Cu3Si (#225) (in the unit cell of Fe3Si) was studied in GGA-PBEsol, where its computed band gap E_g equals 0.0 eV.